r2SCAN+rVV10 run on free-standing (100) slab of polar orthorhombic (Pca21) HfO2 with 2 cation layers, polar axis [001], H2O-covered surfaces (2 H2O/25 Å² each) (remark: not checked against measurements; sensitive to the arrangement of H; the k-mesh can miss a band edge) finished: electron affinity (EA) based on the bulk conduction band edge, averaged over the top and bottom surfaces = 1.11 eV
one-shot HSE06 on r2SCAN+rVV10 orbitals and geometries run on a free-standing (001) film of 6 cation layers cut from antipolar orthorhombic (Pbca) ZrO2, indexed on a 10.1 × 5.3 × 5.1 Å cell, with 5 H2O taken up on each face per 53 Å² cell (remark: not checked against measurements; some molecules are loosely bound and turn easily; sensitive to the arrangement of H; the k-mesh can miss a band edge) finished: electron affinity from the bulk band edge for the surface with the higher vacuum level = 1.78 eV, bulk-referenced electron affinity (lower-vacuum-level side) = 0.74 eV
HSE06 on r2SCAN+rVV10 geometries run on a free-standing (011) film of 5 cation layers cut from polar orthorhombic (Pca21) Hf0.5Zr0.5O2, polar axis c, Hf and Zr in alternate planes, bare (remark: not checked against measurements; it may have no barrier to the lower form; only metastable; the k-mesh can miss a band edge) finished: EA (bulk band edge, positive polar face) = 0.54 eV, electron affinity E_vac − E_C (bulk E_C, surface with negative bound polarization charge) = 2.08 eV
HSE06 on r2SCAN+rVV10 geometries run on a free-standing (100) film of 6 cation layers cut from θ (C2/m) Al2O3, indexed on a 11.8 × 2.9 × 5.6 Å cell, at -2% biaxial strain, bare (remark: not checked against measurements; the k-mesh can miss a band edge) finished: electron affinity (EA) based on the bulk conduction band edge, averaged over the top and bottom surfaces = 1.08 eV
r2SCAN+rVV10 run on freestanding rutile-type TiO2 (P42/mnm) nanosheet with (100) faces and a thickness of 6 cation layers, under +2% biaxial strain, clean surfaces (remark: not checked against measurements; the k-mesh can miss a band edge) finished: electron affinity (EA) based on the bulk conduction band edge, averaged over the top and bottom surfaces = 5.43 eV
one-shot HSE06 on r2SCAN+rVV10 orbitals and geometries run on (10-10) slab in vacuum with 6 cation layers cleaved from bulk wurtzite GaN (space group P6_3mc), (2×1) cell, 2 HF(ads)/33 Å² on each side (remark: not checked against measurements; sensitive to the arrangement of H; the k-mesh can miss a band edge) finished: electron affinity (EA) based on the bulk conduction band edge, averaged over the top and bottom surfaces = 5.36 eV